First-principles data

r2SCAN meta-GGA gives the O_N–V_Al pair in wurtzite aluminum nitride (P63mc) (charge -1, C1 but nearly Cs symmetry) an interatomic distance d_O–Al from the defect O, averaged over 3 adjacent Al atoms of 1.821 Å and a total magnetic moment (spin contribution) of 1 μB.